Simulation summary

When Ag5KTe2Se (P42/mnm) is calculated with r2SCAN+rVV10, the volume is 24.3 Å³/atom.
When Y11Ni4In9 (Cmmm) is calculated with r²SCAN, the volume is 23.6 Å³/atom.
We ran r2SCAN+U on Cu4VO4 (C2/m) and found that its volume is 11.1 Å³/atom.
We ran r2SCAN+U on BaNiInO4 (P21) and found that its volume is 17.4 Å³/atom.
We ran r²SCAN on MgCu2SiTe4 (I-42m) and found that its volume is 27.8 Å³/atom.
When La2NbO5 (P42/m) is calculated with r²SCAN, the volume is 15.6 Å³/atom.
We ran r2SCAN+rVV10 on PNTe (Cmce) and found that its volume is 21.2 Å³/atom.
We ran r²SCAN on BiRuO4 (bismuth ruthenium oxide) (P21) and found that its volume is 12.7 Å³/atom.
When SiTeSe (P21/c) is calculated with r2SCAN+rVV10, the volume is 31.6 Å³/atom.
When GdY3RuCl5 (P1) is calculated with r2SCAN+U, the volume is 27.2 Å³/atom.
We ran r²SCAN on Ga3BaSbO5 (P41) and found that its volume is 23.4 Å³/atom.
We ran r2SCAN+U on FeOF (P-6m2) and found that its volume is 12.3 Å³/atom.